Sc2Te3 (R-3c) by r2SCAN+rVV10 → zz component of the Sc electric-field-gradient tensor in its principal axis system -0.54 ×10²¹ V/m², scandium electric field gradient (EFG) asymmetry parameter 0.00, absolute value of the nuclear quadrupole coupling constant of scandium 2.89 MHz, highest pure quadrupole resonance frequency of scandium 0.618 MHz, zz component of the Te electric-field-gradient tensor in its principal axis system -9.33 ×10²¹ V/m², tellurium electric field gradient (EFG) asymmetry parameter 0.04